Compound	Case	Functional	Remark	Result
bilayer of a-HfO2 on top of a-Al2O3	interstitial H (charge -1; 3.5 Å into the amorphous HfO2 from the interface; nearest its centre are H at 0.0 Å, Hf at 1.9 Å and Hf at 2.0 Å) in a stack	PBEsol on HSE06 geometries	atoms' shifts narrowly missed their lab check; one small model of the interface; includes a wider rearrangement of the stack	initial-state Hf 4f binding-energy shift caused by the defect (one atom 1.9 Å from the defect's centre) -0.41 eV; initial-state Hf 4f binding-energy shift caused by the defect (one atom 2.0 Å from the defect's centre) -0.43 eV; initial-state O 1s binding-energy shift caused by the defect (one atom 2.2 Å from the defect's centre) -0.27 eV; initial-state O 1s binding-energy shift caused by the defect (one atom 2.3 Å from the defect's centre, the lower in value of 2 sorts there) -0.26 eV; initial-state O 1s binding-energy shift caused by the defect (one atom 2.3 Å from the defect's centre, the higher in value of 2 sorts there) 0.07 eV; initial-state O 1s binding-energy shift caused by the defect (one atom 2.4 Å from the defect's centre) -0.19 eV
amorphous HfO2 on monolayer WS2	O vacancy (charge +2; 5.2 Å into the amorphous HfO2 from the interface; nearest its centre are O at 1.9 Å, O at 2.0 Å and O at 2.3 Å) in a stack	PBEsol on HSE06+D3(BJ) geometries	atoms' shifts narrowly missed their lab check; one small model of the interface; includes a wider rearrangement of the stack	initial-state Hf 4f binding-energy shift caused by the defect (one atom 2.5 Å from the defect's centre, the higher in value of 2 sorts there) 0.63 eV; initial-state O 1s binding-energy shift caused by the defect (one atom 2.6 Å from the defect's centre, the lower in value of 2 sorts there) 0.22 eV; initial-state O 1s binding-energy shift caused by the defect (one atom 2.6 Å from the defect's centre, the higher in value of 2 sorts there) 0.37 eV; initial-state Hf 4f binding-energy shift caused by the defect (one atom 2.6 Å from the defect's centre) 0.27 eV; initial-state O 1s binding-energy shift caused by the defect (one atom 2.7 Å from the defect's centre) 0.05 eV; initial-state O 1s binding-energy shift caused by the defect (one atom 3.3 Å from the defect's centre) -0.10 eV
bilayer of a-HfO2 on top of a-InGa3Zn2O8	O vacancy with added F (charge +1; 1.1 Å into the amorphous InGa3Zn2O8 from the interface; nearest its centre are F at 0.0 Å, Hf at 2.0 Å and O at 2.6 Å) in a stack	PBEsol on HSE06 geometries	atoms' shifts narrowly missed their lab check; one small model of the interface; includes a wider rearrangement of the stack	initial-state Hf 4f binding-energy shift caused by the defect (one atom 2.0 Å from the defect's centre) -0.46 eV; initial-state O 1s binding-energy shift caused by the defect (one atom 2.6 Å from the defect's centre) 0.47 eV; initial-state Ga 2p binding-energy shift caused by the defect (one atom 2.6 Å from the defect's centre) 0.20 eV; initial-state O 1s binding-energy shift caused by the defect (one atom 2.8 Å from the defect's centre, the lower in value of 2 sorts there) -0.37 eV; initial-state O 1s binding-energy shift caused by the defect (mean over 2 atoms 2.8 Å from the defect's centre, the higher in value of 2 sorts there) 0.02 eV; initial-state Ga 2p binding-energy shift caused by the defect (one atom 2.8 Å from the defect's centre) 0.27 eV